Simulation summary

* CrHfN (P4/nmm): DFT-r2SCAN PDOS(EF) of chromium 3d orbitals per eV per atom of Cr 0.79, PDOS(EF) of hafnium 5d orbitals per eV per atom of Hf 0.38, PDOS(EF) of nitrogen 2p orbitals per eV per atom of N 0.11
* Ti₄NbCo₃ (No. 47): DFT-r2SCAN PDOS(EF) of titanium 3d orbitals per eV per atom of Ti 0.77, PDOS(EF) of niobium 4d orbitals per eV per atom of Nb 1.02, PDOS(EF) of cobalt 3d orbitals per eV per atom of Co 0.29
* La₂RhIn (No. 63): DFT-r2SCAN PDOS(EF) of lanthanum 5d orbitals per eV per atom of La 0.72, PDOS(EF) of lanthanum 4f orbitals per eV per atom of La 0.075, PDOS(EF) of rhodium 4d orbitals per eV per atom of Rh 0.18, PDOS(EF) of indium 5s orbitals per eV per atom of In 0.026, PDOS(EF) of indium 5p orbitals per eV per atom of In 0.67
* Ca₅In₂Ga₂ (No. 64): DFT-r2SCAN PDOS(EF) of calcium 3d orbitals per eV per atom of Ca 0.34, PDOS(EF) of indium 5s orbitals per eV per atom of In 0.036, PDOS(EF) of indium 5p orbitals per eV per atom of In 0.66, PDOS(EF) of gallium 4s orbitals per eV per atom of Ga 0.011, PDOS(EF) of gallium 4p orbitals per eV per atom of Ga 0.60
* La₁₀Ga₃Bi₃ (No. 189): DFT-r2SCAN PDOS(EF) of lanthanum 5d orbitals per eV per atom of La 0.96, PDOS(EF) of lanthanum 4f orbitals per eV per atom of La 0.081, PDOS(EF) of gallium 4s orbitals per eV per atom of Ga 0.010, PDOS(EF) of gallium 4p orbitals per eV per atom of Ga 0.66, PDOS(EF) of bismuth 6s orbitals per eV per atom of Bi 0.012, PDOS(EF) of bismuth 6p orbitals per eV per atom of Bi 0.15
* Fe3Al (Pm-3n): DFT-r2SCAN PDOS(EF) of iron 3d orbitals per eV per atom of Fe 0.51, PDOS(EF) of aluminum 3p orbitals per eV per atom of Al 0.21
* NbAu₈ (No. 139): DFT-r2SCAN PDOS(EF) of niobium 4d orbitals per eV per atom of Nb 1.46, PDOS(EF) of gold 5d orbitals per eV per atom of Au 0.094
* Mn₂Co₄Sn₂C (No. 139): DFT-r2SCAN PDOS(EF) of manganese 3d orbitals per eV per atom of Mn 0.31, PDOS(EF) of cobalt 3d orbitals per eV per atom of Co 0.80, PDOS(EF) of tin 5s orbitals per eV per atom of Sn 0.029, PDOS(EF) of tin 5p orbitals per eV per atom of Sn 0.13, PDOS(EF) of carbon 2p orbitals per eV per atom of C 0.25
* BaNiSn₂ (No. 65): DFT-r2SCAN PDOS(EF) of barium 5d orbitals per eV per atom of Ba 0.53, PDOS(EF) of nickel 3d orbitals per eV per atom of Ni 0.70, PDOS(EF) of tin 5s orbitals per eV per atom of Sn 0.065, PDOS(EF) of tin 5p orbitals per eV per atom of Sn 0.43
* L12 VRh₃: DFT-r2SCAN PDOS(EF) of vanadium 3d orbitals per eV per atom of V 0.53, PDOS(EF) of rhodium 4d orbitals per eV per atom of Rh 0.46
* Hf₃Zr₃FeSn₂ (No. 189): DFT-r2SCAN PDOS(EF) of hafnium 5d orbitals per eV per atom of Hf 0.75, PDOS(EF) of zirconium 4d orbitals per eV per atom of Zr 0.96, PDOS(EF) of iron 3d orbitals per eV per atom of Fe 0.72, PDOS(EF) of tin 5s orbitals per eV per atom of Sn 0.008, PDOS(EF) of tin 5p orbitals per eV per atom of Sn 0.19
* AsTeO5 (C2/c): DFT-r2SCAN PDOS(EF) of arsenic 4s orbitals per eV per atom of As 0.005, PDOS(EF) of arsenic 4p orbitals per eV per atom of As 0.016, PDOS(EF) of tellurium 5s orbitals per eV per atom of Te 0.13, PDOS(EF) of tellurium 5p orbitals per eV per atom of Te 0.023, PDOS(EF) of oxygen 2p orbitals per eV per atom of O 0.045